Simulation summary

| compound | space group | system | method | remark | result |
|---|---|---|---|---|---|
| SrLaInO4 | Pca21 | O vacancy, site 4a at 0.03 0.46 0.78 | DD-RSH-CAM | further charges may be stable | transition level above valence band (+2/+1) 3.38 eV; transition level below conduction band (+2/+1) 2.13 eV; transition level above valence band (+1/0) 3.67 eV; transition level below conduction band (+1/0) 1.85 eV |
| ordered Mg0.5Zn0.5S | P-4m2 | Al replacing Mg (Al_{Mg}) | HSE06 | - | transition level above valence band (+1/0) 3.75 eV; transition level below conduction band (+1/0) 0.06 eV |